## reaction Mo(N(CH3)2)4* → Mo(N(CH3)2)3* + N(CH3)2* on Mo(321) precovered with 5.4 CH3 per nm², lateral cell area: 1.67 nm²
harmonic transition-state theory on RPBE//rev-vdW-DF2 results
remark: the layer rearranges into a higher form than its reference, and a lower one may exist; the search may have missed a lower arrangement of the layer; may be too fast, as any rise to the separated fragments isn't counted
log10 of the unblocked reaction probability per gas-surface encounter at 300 °C (no blocking by the layer): -32.3

## antipolar orthorhombic (Pbca) ZrO2 with Ho on 18.8% of the cation sites and compensating vacancies on 4.69% of the O sites, stress-free, one quasi-random Zr26Ho6O61 cell
r²SCAN results
remark: not checked against measurements; the antipolar phase is strongly distorted; a more distorted form of the stress-free antipolar phase is lower
shortest lattice parameter of the pseudocubic cell: 5.112 Å
length of the middle pseudocubic axis: 5.173 Å
longest pseudocubic lattice constant: 5.269 Å